Computed values

Calculations on Ti2VC2Si (space group P3m1) with HSE03 yield a calculated band gap of 0.0 eV. With rVV10, we obtain for tetragonal intermetallic MnAl (space group #123) (pressurized to 5 GPa) a calculated band gap of 0.0 eV. With DFT (r2SCAN), we obtain for monoclinic Pb₃SnSe₃S (space group #8) (remark: doubtful: the cells may differ in a second way, such as a distortion that only some of them made, so their differences needn't come from the stated change) a calculated band gap of 0.4 eV. Calculations on cubic intermetallic RbK₂Bi (space group #225) with DFT (PBEsol) yield a calculated band gap of 0.3 eV. Calculations on tetragonal GaAl₃P₂Sb₂ (space group #115) with DFT (r2SCAN) yield a calculated band gap of 1.1 eV. With GW (G0W0 from r2SCAN), we obtain for orthorhombic Na₂PdSe₂ (sodium palladium selenide) (space group #36) a calculated band gap of 1.8 eV. Calculations on cubic PdTl₂F₆ (palladium thallium fluoride) (space group #225) with HLE17 yield a calculated band gap of 1.4 eV. With rMS-RPBEl, we obtain for SiSn (space group P-6m2) (at 0.5 GPa) a calculated band gap of 0.3 eV.